DFT results

At the PBEsol on r2SCAN+rVV10 geometries level, a free-standing (001) film of 6 cation layers cut from polar orthorhombic (Pca21) HfO2 (polar axis c, 1×2 cell, with 2 × (OH⁻ added on the positive face and H⁺ added on the negative face), doped with 2 Al for Hf and 1 O vacancy per 52 Å² cell, dopants in the outermost cation layer at the polarization's negative face) (remark: not checked against measurements; sensitive to the arrangement of H) shows a change on doping in the vacuum-level step (polarization's positive face minus polarization's negative face) of -0.27 eV.

At the r2SCAN on r2SCAN+rVV10 geometries level, a freestanding HfO₂ membrane with (001) faces and 6 cation layers, derived from the polar oIII polymorph (Pca2_1) (polar axis c, 1×2 cell, with 2 × (OH⁻ added on the positive face and H⁺ added on the negative face), doped with 2 Nd for Hf and 1 O vacancy per 52 Å² cell, dopants in the middle layers) (remark: not checked against measurements; the doped film is only metastable; sensitive to the arrangement of H; its sign can depend on which middle layer the dopants took) shows a change on doping in the vacuum-level step (polarization's positive face minus polarization's negative face) of -1.49 eV.

According to r2SCAN+rVV10, a free-standing (001) film of 6 cation layers cut from polar orthorhombic (Pca21) Hf0.5Zr0.5O2 (polar axis c, Hf and Zr in alternate planes, 1×2 cell, with 2 × (OH⁻ added on the positive face and H⁺ added on the negative face), doped with 2 Y for Hf and 1 O vacancy per 53 Å² cell, dopants in the outermost cation layer at the polarization's positive face) (remark: not checked against measurements; includes a lasting rearrangement of the host; sensitive to the arrangement of H) has a change on doping in the vacuum-level step (polarization's positive face minus polarization's negative face) of 0.13 eV.

According to r2SCAN on r2SCAN+rVV10 geometries, a freestanding Hf₀.₅Zr₀.₅O₂ membrane with (100) faces and 6 cation layers, derived from the polar oIII polymorph (Pca2_1) (polar axis c, Hf and Zr in alternate planes, 1×2 cell, bare, doped with 2 Gd for Hf and 1 O vacancy per 51 Å² cell, dopants in the middle layers) (remark: not checked against measurements; the doped film is only metastable; its sign can depend on which middle layer the dopants took) has a change on doping in the vacuum-level step (face with the higher vacuum level before doping minus face with the lower vacuum level before doping) of -0.44 eV.

At the LDA on r2SCAN+rVV10 geometries level, a freestanding HfO₂ membrane with (001) faces and 6 cation layers, derived from the polar oIII polymorph (Pca2_1) (polar axis c, 1×2 cell, with 2 × (OH⁻ added on the positive face and H⁺ added on the negative face), doped with 1 Nb for Hf and 1 N for O per 52 Å² cell, dopants in the middle layers) (remark: not checked against measurements; sensitive to the arrangement of H; its sign can depend on which middle layer the dopants took) shows a change on doping in the vacuum-level step (polarization's positive face minus polarization's negative face) of 0.13 eV.

According to r2SCAN+rVV10, a freestanding HfO₂ membrane with (001) faces and 6 cation layers, derived from the polar oIII polymorph (Pca2_1) (polar axis c, 1×2 cell, with 2 × (OH⁻ added on the positive face and H⁺ added on the negative face), doped with 1 Zr for Hf per 52 Å² cell, dopants in the outermost cation layer at the polarization's negative face) (remark: not checked against measurements; sensitive to the arrangement of H) has a change on doping in the vacuum-level step (polarization's positive face minus polarization's negative face) of 0.02 eV.

At the r2SCAN+rVV10 level, a freestanding HfO₂ membrane with (001) faces and 6 cation layers, derived from the polar oIII polymorph (Pca2_1) (polar axis c, 1×2 cell, with 2 × (OH⁻ added on the positive face and H⁺ added on the negative face), doped with 1 Si for Hf per 52 Å² cell, dopants in the outermost cation layer at the polarization's positive face) (remark: not checked against measurements; sensitive to the arrangement of H) shows a change on doping in the vacuum-level step (polarization's positive face minus polarization's negative face) of -0.24 eV.

At the r2SCAN on r2SCAN+rVV10 geometries level, a freestanding HfO₂ membrane with (001) faces and 6 cation layers, derived from the polar oIII polymorph (Pca2_1) (polar axis c, 1×2 cell, with 2 × (OH⁻ added on the positive face and H⁺ added on the negative face), doped with 1 La for Hf and 1 F for O per 52 Å² cell, dopants in the outermost cation layer at the polarization's positive face) (remark: not checked against measurements; sensitive to the arrangement of H) shows a change on doping in the vacuum-level step (polarization's positive face minus polarization's negative face) of 0.04 eV.

At the r2SCAN+rVV10 level, a freestanding HfO₂ membrane with (001) faces and 6 cation layers, derived from the polar oIII polymorph (Pca2_1) (polar axis c, 1×2 cell, with 2 × (OH⁻ added on the positive face and H⁺ added on the negative face), doped with 1 Be for Hf and 1 O vacancy per 52 Å² cell, dopants in the middle layers) (remark: not checked against measurements; the doped film is only metastable; sensitive to the arrangement of H; its sign can depend on which middle layer the dopants took) shows a change on doping in the vacuum-level step (polarization's positive face minus polarization's negative face) of 0.50 eV.

At the r2SCAN+rVV10 level, a free-standing (001) film of 6 cation layers cut from polar orthorhombic (Pca21) HfO2 (polar axis c, 1×2 cell, with 2 × (OH⁻ added on the positive face and H⁺ added on the negative face), doped with 2 Sm for Hf and 1 O vacancy per 52 Å² cell, dopants in the outermost cation layer at the polarization's positive face) (remark: not checked against measurements; includes a lasting rearrangement of the host; sensitive to the arrangement of H) shows a change on doping in the vacuum-level step (polarization's positive face minus polarization's negative face) of -0.31 eV.